{"compound": "Au2 O4 Sr1", "space_group": "I4₁/a, tetragonal", "system": "(101)-oriented surface, outermost layer a half-occupied layer of Au, subsurface Sr", "method": "r²SCAN", "work function [eV]": 5.00}
{"compound": "Al4 Ir1 Ni1 Sc2", "space_group": "Amm2, orthorhombic", "system": "(102)-oriented surface, outermost layer a half-occupied layer of Sc, subsurface Sc and Al", "method": "r²SCAN", "work function [eV]": 3.26}
{"compound": "B1 TbSb", "system": "(111)-oriented surface, outermost layer a half-occupied layer of Tb, subsurface Sb", "method": "r²SCAN+rVV10", "work function [eV]": 2.31}
{"compound": "In1 La3 O3", "space_group": "C2/m, monoclinic", "system": "(001)-oriented surface, outermost layer O, subsurface La", "method": "r²SCAN", "work function [eV]": 1.98}